Computed values

tungsten zirconium telluride WZrTe$_{4}$ (space group P2$_{1}$/m); PBE+D3(BJ); mean distance from the Zr site to its 8 nearest neighbours 3.056 Å